[r2SCAN+rVV10] HfMnO4 (hafnium manganese oxide) [No. 13], N-on-O substitution (next to 2 Hf and 1 Mn), 1-in-16 replacement (remark: not the ground state): M_tot per cell = 11 μ_B, highest spin moment of any atom = 2.576 μ_B